{"formula": "SrCoOS", "sg": "P63mc", "xc": "r²SCAN", "net magnetization per magnetic atom after relaxation of the spin directions [μB]": 0.00}
{"formula": "CdMn3S4", "sg": "Cmmm", "xc": "r²SCAN", "net magnetization per magnetic atom after relaxation of the spin directions [μB]": 0.00}
{"formula": "TlCo2ScSe4", "sg": "P-3m1", "xc": "r²SCAN", "net magnetization per magnetic atom after relaxation of the spin directions [μB]": 0.00}
{"formula": "TlFeSe2", "sg": "C2/m", "xc": "r²SCAN", "net magnetization per magnetic atom after relaxation of the spin directions [μB]": 0.00}